Simulation summary

rutile SnO2(110) hydroxylated to 4.7 terminal OH and 4.7 bridging OH per nm², Sn atom (in C4H12N2Sn; bonded to 2 N, and to 2 O of the surface) of the adsorbed product of the step O-H* + O-Sn(NMe2)3* → (O)2Sn(NMe2)2* + HNMe2 (earlier: Sn(NMe2)4 binds at O-H and loses NMe2 as HNMe2), adsorption density 0.78 nm⁻² | r2SCAN+rVV10 (remark: the product may have lower forms) | shortest Sn–N bond: 2.01 angstrom | d_max(Sn–N): 2.09 angstrom | closest Sn–O contact distance to the surface: 1.93 angstrom | maximum Sn–O bond distance to the substrate: 2.02 angstrom | vertical distance above the highest heavy atom of the adsorbate-free surface: 0.8 angstrom